Simulation summary

[SevenNet-0 (machine-learned potential)] CoNiGe2Si2 (R-3m, no. 166): formation energy = -0.32 eV atom⁻¹
[MS0] calcium platinum silicide (CaPtSi3) (I4mm, no. 107): density of states N(E) averaged over approximately E_F ± 0.2 eV = 0.270 states/eV per atom
[r2SCAN] Pt5Al intermetallic (P-62m, no. 189): mass density = 18.45 g cm⁻³, ⟨d_NN⟩ = 2.768 Å, unit-cell edge length a = 4.801 Å, cell parameter along the c axis = 4.519 Å, mean Al-site bond distance (CN = 12) = 2.770 Å
[rVV10] Sb2SnSe5 (P1), -0.8% biaxial strain in the (001) plane (remark: without LO-TO splitting): highest Γ-point phonon frequency = 225 cm⁻¹